DFT results

Within PBEsol ΔSCF on r2SCAN+rVV10 geometries, a surface Ga atom (bonded to 3 O, and to N of the adsorbate; 1.1 Å below the adsorbate-free surface's top heavy atom) beside reacted SiH3(NiPr2) (split into C6H16NSi (on Ga and O) and H (on Zn)) on InGaZnO4 (amorphous, bare surface) (surface coverage 0.86 nm⁻²) (remark: its lab check passed, but had no case like this; one small patch, and a learned potential made the glass; other products may be lower) is found to have a Ga 2p3/2 binding energy shift relative to the substrate peak of 1.00 eV.